| formula | space group | case | method | remark | migration energy for three-dimensional diffusion [eV] | highest transition-state energy among the impurity hops, referenced to the ground-state impurity–vacancy complex [eV] |
|---|---|---|---|---|---|---|
| intermetallic Mo₃Al | Pm3̄n | vacancy-mediated Si diffusion, Si substituting for Mo together with an Mo vacancy as the initial state, whose lowest-energy solute-vacancy complex places Si on an Al site | RPBE on r²SCAN geometries | not checked against measurements; an upper bound; activation energies built on it missed their lab check | 2.68 | 2.00 |